Calculated properties

Task: estimate the PBE0-D3(BJ)//ωB97X-D3(BJ) result for the gas-phase dissociative electron attachment e⁻ + GeH2MeCl → GeH2Me⁻ + Cl (remark: not checked against measurements).
Answer: thermochemical onset at 0 K 2.88 eV

Q: What does DFT (r2SCAN) give for an In atom (with a share of the trapped electrons; neighbours O at 2.07, 2.15, 2.41 and 2.58 Å; nearest metal Ga at 2.64 Å; 1.35 Å from the defect) at an O vacancy (charge 0; the missing O was bonded to 3 In and 1 Ga; nearest metals In at 1.3 Å, Ga at 2.0 Å, In at 2.4 Å, In at 2.5 Å and Zn at 3.1 Å) in amorphous InGaZnO_x (In/Ga/Zn molar ratio 1/2/1) (remark: such values missed their lab check, which had only other elements; a learned potential made the glass)?
A: The C_Q (e²qQ/h) of ¹¹⁵In is -356 MHz and the EFG asymmetry parameter η is 0.78.

Q: What does hybrid DFT (HSE06) give for the Sn-O pair (Sn_Ga–O_i) in monoclinic indium gallium zinc oxide [No. 10] (Ga and Zn ordered in rows, charge 0, spin 1/2, about C1 symmetry, nucleus: Sn with 6 O at 2.00 to 2.21 Å, part of the defect, 3.9 Å from the atom with the most spin) (remark: this charge is never the stable one)?
A: The spin-up minus spin-down electron count in the atom's Voronoi cell is 0.001 electrons, the s-projected spin magnetization within the atom's PAW sphere is -0.003 electrons, the d-projected spin magnetization within the atom's PAW sphere is 0.004 electrons and the f component of the site's PAW-sphere spin magnetisation is 0.001 electrons.

Task: estimate the transition-state theory with Eckart tunneling on r2SCAN-D4//ωB97X-D3(BJ) result for the reaction of Rh(CH2CHCH2)3 with SiH4 to form Rh(CH2CHCH2)2(SiH3) and CH3CHCH2 in the gas phase (remark: not checked against measurements; part of the path wasn't followed, so the barrier may be higher).
Answer: log₁₀ of the rate coefficient in cm³ molecule⁻¹ s⁻¹ at 100 °C in the high-pressure limit -21.1, log₁₀ of the rate coefficient in cm³ molecule⁻¹ s⁻¹ at 200 °C in the high-pressure limit -19.5, log₁₀ of the rate coefficient in cm³ molecule⁻¹ s⁻¹ at 300 °C in the high-pressure limit -18.4 and log₁₀ of the rate coefficient in cm³ molecule⁻¹ s⁻¹ at 400 °C in the high-pressure limit -17.6

Q: What does DFT (r2SCAN) give for F on the O site (F_O) in zircon-type hafnium(IV) silicate (q = +1) (remark: such values missed their lab check; the frozen core may make Si's shifts 10 to 20% too large)?
A: The initial-state chemical shift of the silicon 2p binding energy for one atom 1.7 Å from the centre of the defect, referenced to the perfect lattice is 1.18 eV and the initial-state chemical shift of the silicon 2p binding energy for one atom 3.2 Å from the centre of the defect, referenced to the perfect lattice is 0.30 eV.

Q: What does DFT (r2SCAN) give for polar orthorhombic (Pca21) Hf0.5Zr0.5O2 with Ti on 12.5% of the cation sites (film orientation (111), biaxial strain 0%, alloy model: one Hf14Zr14Ti4O64 SQS, domain state: single, tensor axes: 1 = long axis, 3 = P direction from the fluorite reference) (remark: not checked against measurements)?
A: The stress-form piezoelectric constant (e33) is -2.27 C/m², the stress-form piezoelectric constant (e31) is -4.12 C/m², the stress-form piezoelectric constant (e32) is -2.69 C/m², the stress-form piezoelectric constant (e15) is -0.63 C/m² and the stress-form piezoelectric constant (e24) is 0.61 C/m².

Q: What does DFT (r2SCAN) give for monoclinic (P21/c) Hf0.5Zr0.5O2 with La on 6.25% of the cation sites and compensating vacancies on 1.56% of the O sites (clamped to the polar phase's (111) plane at +3% biaxial strain, in its own lowest orientation, one quasi-random Hf15Zr15La2O63 cell) (remark: not checked against measurements)?
A: The mean static dielectric constant at fixed strain is 21.2, the ε⊥ at constant strain (long axis ≈55°, twofold axis ≈55° to the film normal, normal within the obtuse monoclinic angle) is 21.0, the tr(ε∞)/3 is 4.79, the minimum principal value of the static relative permittivity tensor at fixed strain is 17.7, the intermediate principal static κ at fixed strain is 21.6 and the largest principal static dielectric constant at fixed strain is 24.4.

Q: What does r2SCAN+rVV10 give for Nb on W's site in free-standing monolayer 2H-WS2 (remark: depends on the cell's size; such values missed their lab check)?
A: The (+/0) CTL above the VBM is -0.28 eV, the (+/0) CTL below the CBM is 2.25 eV and the CTL (+1/0) w.r.t. vacuum is -6.23 eV.

Q: What does transition-state theory on optB88-vdW//r2SCAN+rVV10 give for the reaction HfCp(NMe2)3 → Hf(C5H5)(NMe2)2* + NMe2* (HfCp(NMe2)3 = (cyclopentadienyl)tris(dimethylamido)hafnium) at a full inhibitor layer of trimethylamine (bound by NMe3 → C3H8N* + ½ H2; 3.4 per nm²), less one molecule per cell, on clean (110) facet of W (1.48 nm² surface unit cell, gas-phase pressure of 10 Pa) (remark: not checked against measurements; from a constrained structure, not a true saddle; the inhibitors move aside, over an unknown barrier; with estimated vibrations)?
A: The log10 k_fwd (k_fwd in s⁻¹, adsorbed reactant) at 250 °C is -24.9.

Task: estimate the transition-state theory on rev-vdW-DF2//r2SCAN+rVV10 result for the reaction O-H* + HfCl4 → O-HfCl3* + HCl at a full inhibitor layer of butanethiol (bound by BuSH + OH* → C4H9S* + H2O; 3.3 per nm²), less one molecule per cell, on amorphous HfO2 with 6.7 OH/nm² (1.19 nm² surface unit cell, gas-phase pressure of 10 Pa) (remark: not checked against measurements; an unconfirmed saddle; one patch of a glass that a learned potential made; the separated products may be too high; with estimated vibrations).
Answer: log10(r_net / s⁻¹) per site at 150 °C, competing reactions neglected 3.5, log10(r_net / s⁻¹) per site at 250 °C, competing reactions neglected 4.1 and log10(r_net / s⁻¹) per site at 350 °C, competing reactions neglected 4.1

Task: estimate the DFT (r2SCAN) result for an O atom (bonded to 3 In and 1 Zn; 3.75 Å from the defect) at an O vacancy (charge 0; the missing O was bonded to 3 In and 1 Ga; nearest metals In at 2.1 Å, In at 2.1 Å, Ga at 2.2 Å, In at 2.4 Å and In at 2.6 Å) in amorphous InGaZnO_x (In/Ga/Zn molar ratio 3/1/1) (remark: such values missed their lab check; a learned potential made the glass; it may ionize in a larger cell).
Answer: nuclear quadrupole coupling constant C_Q of ¹⁷O 2.30 MHz and EFG asymmetry parameter η 0.73

Q: What does hybrid DFT (HSE06) give for Ga on Al's site next to a vacancy of N in wurtzite AlN [P63mc] (in its lowest form at each charge) (remark: not checked against measurements)?
A: The ΔEf (q = 0) at a hydrostatic volume change ΔV/V0 = -1.5% is 14 meV, the ΔEf (q = 0) at a hydrostatic volume change ΔV/V0 = +1.5% is -24 meV, the change in defect formation energy at -2% biaxial strain in the (001) plane for charge state 0 is -94 meV, the change in defect formation energy at +2% biaxial strain in the (001) plane for charge state 0 is -109 meV, the E_form(ε = -1%) − E_form(ε = 0), uniaxial σ ∥ [100], q = 0, lowest-energy orientation is -34 meV and the E_form(ε = +1%) − E_form(ε = 0), uniaxial σ ∥ [100], q = 0, lowest-energy orientation is -44 meV.

Task: estimate the ωB97M-V/SMD//B3LYP-D4 result for HF attack in aqueous solution that breaks the Si–Si bond of Si(OH)F-Si on a (100)-type edge of a ten-atom silicon cage passivated with hydrogen (extra explicit waters: 3, etchant: 1 M, mechanism: associative) (remark: this method missed its lab check).
Answer: gas-phase electronic contribution to the activation free energy at 25 °C 45.8 kJ mol⁻¹, continuum solvation contribution to ΔG‡ at 25 °C -53.1 kJ mol⁻¹, ΔZPVE term in ΔG‡ (25 °C) 6.6 kJ mol⁻¹, thermal enthalpy part of the Gibbs energy barrier at 25 °C 1.2 kJ mol⁻¹ and −TΔS‡ at 25 °C 49.9 kJ mol⁻¹

Q: What does r2SCAN+rVV10 give for the band of the antisymmetric Si-N stretch of N bonded to Hf and two Si (3 modes per cell) at the reacting site after the step HfCl4 → HfCl3* + Cl* on clean (0001) surface of the β polymorph of Si3N4 (A_cell = 1.5 nm²) (remark: such values missed their lab check in r2SCAN+rVV10; the product may have lower forms)?
A: The mean harmonic wavenumber weighted by IR intensity is 969 cm^-1.

Q: What does PBEsol on HSE06 geometries give for the C-N pair (C_Si–N_O) in alpha-quartz silicon(IV) oxide [No. 154] (charge 0, spin 1/2, about C1 symmetry, nucleus: O with 1 C at 1.39 Å and 1 Si at 1.64 Å, 2.26 Å from the atom with the most spin)?
A: The ¹⁷O isotropic hyperfine coupling constant is -26.7 MHz, the anisotropic part b of the ¹⁷O hyperfine interaction (A∥ = a_iso + 2b) is -13.2 MHz, the CQ(¹⁷O) is -9.54 MHz and the spin-up minus spin-down electron count in the atom's Voronoi cell is 0.076 electrons.

Task: estimate the optB88-vdW//rev-vdW-DF2 result for CH2OH adsorbed on the Mo(110) surface (remark: the same calculation in rev-vdW-DF2 missed its lab check).
Answer: energy of formation from CH4(g), H2O(g) and H2(g) 0.48 eV